DFT results

Ag2ZrO3 [No. 12]; DFT (r2SCAN); bulk modulus 112 GPa
BiMg2TaO6 [No. 146]; an optimally tuned hybrid (PBE-based, with a spin-orbit correction); calculated E_g^dir − E_g (optimally tuned hybrid) 0.16 eV
CaSnI4 [No. 10]; DD-r2SCANH with spin-orbit coupling; calculated energy band gap 3.6 eV
Tc3As7(211) [No. 229]; r2SCAN+rVV10; surface energy γ 1.0 J/m2
BaHSi2B2O8F [No. 1]; hybrid DFT (HSE06); calculated energy band gap 6.1 eV
CdZnO2 [R-3m], (10-14) surface; DFT (r2SCAN); surface energy γ 0.7 J/m2
LuBiS3 [No. 12]; r2SCAN+rVV10; formation energy -1.3 eV/atom
RbTcO4 (rubidium pertechnetate) [No. 60]; r2SCAN+rVV10; bulk modulus 20 GPa